DFT results

## Ga3 Ir4 La2 Sc1 (C222)
r2SCAN+SOC results
density of states within about 0.4 eV of the Fermi level: 0.526 states/eV per atom

## Mo4 Pd4 Ti3 V1 (I4mm)
GGA-PBEsol results
volume: 14.9 Å³/atom

## Ir2 Mn1 V1 (P4/mmm), Ni-on-Ir substitution, site fraction 1/16
GGA-PBEsol results
remark: doubtful
substitution energy: 0.45 eV

## Pt3 Te2(0001) surface (R32), 10.6-Å-thick slab
DFT-LDA results
work function: 5.42 eV

## Nb1 S3 Se1 Sn1 (P3m1)
HSE06+D3(BJ) results
density of states within about 0.4 eV of the Fermi level: 0.285 states/eV per atom

## Cr3Ni3C2N2 (Cm)
BEEF-vdW results
density of states within about 0.4 eV of the Fermi level: 0.737 states/eV per atom
spin polarisation near the Fermi level: 11.75 %
largest spin moment on one atom: 1.258 μB

## Au1 Cu1 In4 (P4/mmm), neutral missing Au atom, 24-atom host supercell, chemical potentials taken from the elemental phases
r2SCAN+SOC results
defect formation energy: 1.35 eV

## Sr5 Zn6 (Cmmm), neutral missing Zn atom (site 3 of 3), Sr-rich limit, 33-atom supercell
GGA-PBEsol results
defect formation energy: 0.44 eV

## Ca2 N2 Ni1 (I4/mmm), Pd-on-Ni substitution, site fraction 1/6
GGA-PBEsol results
remark: doubtful: it relaxed to a cell whose proportions differ from the given one's by over 8%
net spin moment of the cell: 0.206 μB
largest spin moment on one atom: 0.934 μB

## Ag3 La1 Zn2 (P6/mmm), neutral La-on-Ag antisite, 36-atom host supercell, chemical potentials taken from the elemental phases
DFT-LDA results
remark: doubtful: it includes the strain energy of another functional's geometry
defect formation energy: 0.41 eV

## Cr1 Nb1 O6 Sr2 (Fm-3m)
WC results
remark: not the ground state
largest spin moment on one atom: 2.442 μB

## wurtz-stannite AgCd2GaS4, Ti-on-Ga substitution, site fraction 1/4
MACE-MPA-0 (machine-learned potential) results
substitution energy: -1.07 eV